Compound	Space group	Case	Functional	Surface formation energy [J m⁻²]
Mn1 Mo1(3 1 0) surface	No. 221	-	DFT (r2SCAN)	2.24
Cu1 Ni1 O3(0001) surface	No. 148	-	DFT (r2SCAN)	0.81
B1 Cs3 I6(01-11) surface	No. 143	-	DFT (r2SCAN)	0.04
Mn2CoGa	P42/mnm	(100) surface	DFT (r2SCAN)	1.77
Ga3 Mn4 Zn1(2 0 1) surface	No. 123	-	DFT (r2SCAN)	1.18
TaRe4C5	Amm2	(001) surface	DFT (r2SCAN)	3.27
Fe1 N5 Sr2 Ti2(0 0 1) surface	No. 71	-	DFT (r2SCAN)	1.15
Mg4Ni2GeO8	I4/mmm	(110) surface	DFT (r2SCAN)	1.07
Na2HgTe2	I-42d	(110) surface	r2SCAN+rVV10	0.28
Al6 Fe1 Ga2(10-10) surface	No. 189	-	DFT (r2SCAN)	0.88
Bi1 Sr1 Te4 Tl3(0 1 0) surface	No. 8	-	r2SCAN+rVV10	0.42
mattagamite (CoTe2)	-	(1 2 0) surface	r2SCAN+D4	0.59